Calculated properties

At the r²SCAN+rVV10 level, Tl₃Rb₂CsBr₆ (C2/m) shows an average QTAIM charge of Cs of 0.82 e, an average QTAIM charge of Rb of 0.84 e, an average QTAIM charge of Tl of 0.68 e and an average QTAIM charge of Br of -0.75 e.

According to r2SCAN meta-GGA, AlBa₂Ge₂ (Ibam) has a Ba 5p orbital occupancy per atom of 6.0, a mean energy of the filled barium 5p states measured from the Fermi level of -13.75 eV, an Al 3p orbital occupancy per atom of 2.1, a mean energy of the filled aluminum 3p states measured from the Fermi level of -3.99 eV, a Ge 4s orbital occupancy per atom of 1.6 and a mean energy of the filled germanium 4s states measured from the Fermi level of -7.65 eV.

According to r2SCAN meta-GGA, InYSi (Cmcm) has a ρλ along the worst axis of 17.8 ×10⁻¹⁶ Ω m².

According to r2SCAN meta-GGA, Ir₂MgB₂ (Fddd) has an average Bader volume of Mg of 6.4 Å^3, an average Bader volume of Ir of 22.6 Å^3 and an average Bader volume of B of 8.5 Å^3.

According to r2SCAN meta-GGA, InZn₂Au₂Ca (P3̄m1) has an imaginary part of the dielectric constant due to interband transitions at 0.5 eV of 73, an imaginary part of the dielectric constant due to interband transitions at 0.75 eV of 41, an imaginary part of the dielectric constant due to interband transitions at 1 eV of 26, an imaginary part of the dielectric constant due to interband transitions at 1.25 eV of 20, an imaginary part of the dielectric constant due to interband transitions at 1.5 eV of 21 and an imaginary part of the dielectric constant due to interband transitions at 2 eV of 17.

According to r²SCAN shifted to the HSE06 gap, HfKRb₂OF₅ (I4mm) has an ordinary-ray index of refraction at a wavelength of 589 nm of 1.48 and a refractive index along the c axis at 589 nm of 1.55.

According to HSE06 hybrid DFT, Mn₂Li₁₄S₉ (P3̄) has a calculated direct band gap of 3.92 eV.

At the r²SCAN+U level, Ni₃Sr₂F₁₀ (C2/m) shows a bulk modulus K of 85 GPa.

At the r2SCAN meta-GGA level, NiLi₂Si₃ (P6₃/mmc) shows a reflectance trough wavelength of 480 nm and a minimum reflectance of the dip of 55 %.

At the r²SCAN+U level, MnAg₂F₆ (C2/m) shows a conduction-band density-of-states effective mass of 4.2 m0, a conduction band effective density of states N_c at 300 K of 2.1e+20 cm^-3, an energy offset of the next same-spin conduction band of 0.00 eV, an E_CBM(opposite spin) − E_CBM of 0.97 eV, an effective hole mass of 3.8 m0 and a hole DOS mass m_dh of 4.2 m0.

According to r2SCAN meta-GGA, Sc₂Y₃S₇ (Cm) has a stiffness coefficient c11 of 134 GPa, a stiffness coefficient c12 of 54.3 GPa, a stiffness coefficient c13 of 61.8 GPa, a stiffness coefficient c22 of 170 GPa, a stiffness coefficient c23 of 46.7 GPa and a stiffness coefficient c33 of 148 GPa.

According to r2SCAN meta-GGA, Co₂AgTe₄ (Fd3̄m) has an imaginary part of the dielectric constant due to interband transitions at 3 eV of 9.5 and an imaginary part of the dielectric constant due to interband transitions at 5 eV of 6.7.

According to r2SCAN meta-GGA, Al₃Pd₄Y (R3̄m) has an average QTAIM charge of Y of 1.80 e, an average QTAIM charge of Pd of -1.76 e and an average QTAIM charge of Al of 1.75 e.

At the r2SCAN meta-GGA level, strontium zinc oxysulfide (P2₁2₁2₁) shows a size of the Zn NMR quadrupolar coupling C_Q of 10.5 MHz, a highest ν_NQR(Zn) of 2.93 MHz, an electric field gradient V_zz at O of 6.73 ×10²¹ V/m², an electric field gradient asymmetry η at the oxygen nucleus of 0.24, a size of the O NMR quadrupolar coupling C_Q of 4.16 MHz and a highest ν_NQR(O) of 1.24 MHz.

According to r²SCAN+rVV10, FrCeAuSe3 (Cmcm) has a barycentre of the filled part of the Se 4p band referenced to the valence band edge E_v of -2.16 eV.

At the r²SCAN+U shifted to the HSE06 gap level, VGa₂MgO₆ (P1) shows a n(0) of 2.03, an optical permittivity ε_opt of 4.13, a n(589 nm) of 2.09, a zero-frequency electronic birefringence Δn(0) of 0.124, a birefringence at 589 nm of 0.141 and a constringence of 22.

At the r²SCAN+rVV10 level, PuMg₂Rb₃Cl₉ (P3̄m1) shows a magnitude of the Pu spin magnetic moment with spin-orbit coupling of 5.22 μ_B and a total m_s (with SOC) of 5.87 μB per formula unit.

According to r²SCAN+U shifted to the HSE06 gap, Sn₂MnBa₃O₉ (P3̄m1) has an ordinary-ray index of refraction at a wavelength of 589 nm of 2.39 and a refractive index along the c axis at 589 nm of 2.37.

According to r²SCAN+SOC, BiSI (P21/m) has a valence-band spin splitting of 0.00 meV, a valence-band spin-splitting coefficient α of 0.00 eV Å, a SOC-induced conduction-band spin splitting of 0.00 meV and a CB spin-splitting coefficient α of 0.00 eV Å.

According to r²SCAN+rVV10, SnAg₂GeSe₄ (Pmn2₁) has an Ag 4d orbital occupancy per atom of 9.9, a barycentre of the filled part of the Ag 4d band referenced to the valence band edge E_v of -3.37 eV, a Sn 5s orbital occupancy per atom of 1.8, a barycentre of the filled part of the Sn 5s band referenced to the valence band edge E_v of -5.84 eV, a Sn 5p orbital occupancy per atom of 1.8 and a Ge 4s orbital occupancy per atom of 1.3.

According to r2SCAN meta-GGA, TbCu2Si2 (I4/mmm) has an electric field gradient V_zz at Cu of -1.38 ×10²¹ V/m², an electric field gradient asymmetry η at the copper nucleus of 0.00, a size of the Cu NMR quadrupolar coupling C_Q of 7.34 MHz, a highest ν_NQR(Cu) of 3.67 MHz, an electric field gradient V_zz at Si of 1.23 ×10²¹ V/m² and an electric field gradient asymmetry η at the silicon nucleus of 0.00.

At the r2SCAN meta-GGA level, LuCu6O8I (Fm-3m) shows an imaginary part of the dielectric constant due to interband transitions at 0.5 eV of 11, an imaginary part of the dielectric constant due to interband transitions at 0.75 eV of 5.4, an imaginary part of the dielectric constant due to interband transitions at 1 eV of 8.9, an imaginary part of the dielectric constant due to interband transitions at 1.25 eV of 5.2, an imaginary part of the dielectric constant due to interband transitions at 1.5 eV of 6.4 and an imaginary part of the dielectric constant due to interband transitions at 2 eV of 6.9.

At the r²SCAN+rVV10 level, TlAg3Br2Cl6 (C2/m) shows a N_6s(E_F) of Tl in states/(eV·Tl atom) of 0.004, a N_6p(E_F) of Tl in states/(eV·Tl atom) of 0.005, a N_4d(E_F) of Ag in states/(eV·Ag atom) of 0.20, a N_4p(E_F) of Br in states/(eV·Br atom) of 0.29 and a N_3p(E_F) of Cl in states/(eV·Cl atom) of 0.087.

According to r2SCAN meta-GGA, the 119Sn Mössbauer spectrum of SnScLa₂O (P4/mmm) has a Sn Mössbauer isomer shift with respect to CaSnO₃ or SnO₂ of 1.84 mm/s, a quadrupolar splitting for Sn of 0.81 mm/s, an electric field gradient V_zz at Sn of -9.72 ×10²¹ V/m² and an electric field gradient asymmetry η at the tin nucleus of 0.00.

According to r2SCAN meta-GGA, GaCrMn₂ (P4/mmm) has a L* of 76, a CIELAB a* (+ red, − green) of 1, a CIELAB b* (+ yellow, − blue) of 4 and a C*_ab of 4.

According to r²SCAN+rVV10, C₆H₁₆Cl₆N₄O₄Re (P1̄) has a stiffness coefficient c24 of -6.4 GPa, a stiffness coefficient c25 of -3.3 GPa, a stiffness coefficient c26 of -2.4 GPa, a stiffness coefficient c34 of -2.0 GPa, a stiffness coefficient c35 of 1.1 GPa and a stiffness coefficient c36 of 3.4 GPa.

According to r2SCAN meta-GGA, Al₂Ag₂Sr (I4/mmm) has an average QTAIM charge of Sr of 1.40 e, an average QTAIM charge of Ag of -1.66 e and an average QTAIM charge of Al of 0.96 e.

At the HSE06 hybrid DFT level, CaKRb₃Cl₆ (R3̄c) shows a calculated direct band gap of 6.57 eV and a calculated band gap with SOC of 6.52 eV.

At the r2SCAN meta-GGA level, IrRuZrHf (F4̄3m) shows an unscreened plasma energy of the conduction electrons of 5.49 eV, an energy of the lowest-lying plasmon of 13.96 eV, an α_s (opaque sample) of 45 %, a visible light transmittance of a 10 nm film of 28 % and an average imaginary part of the interband relative permittivity (800–2500 nm) of 23.

At the r2SCAN meta-GGA level, Ca₆N₃HCl₂ (P3̄m1) shows an energy offset between the first and second valence bands of 0.00 eV.

At the r2SCAN meta-GGA level, Nb₉HfBa₄O₁₈ (P4/mmm) shows an imaginary part of the dielectric constant due to interband transitions at 0.5 eV of 3.8, an imaginary part of the dielectric constant due to interband transitions at 0.75 eV of 4.3, an imaginary part of the dielectric constant due to interband transitions at 1 eV of 10, an imaginary part of the dielectric constant due to interband transitions at 1.25 eV of 7.6, an imaginary part of the dielectric constant due to interband transitions at 1.5 eV of 9.1 and an imaginary part of the dielectric constant due to interband transitions at 2 eV of 8.6.

At the r2SCAN meta-GGA level, Au₅MgCa (I4̄m2) shows a real part of the dielectric function at 633 nm of -12 and an imaginary relative permittivity (2nk) at 633 nm of 17.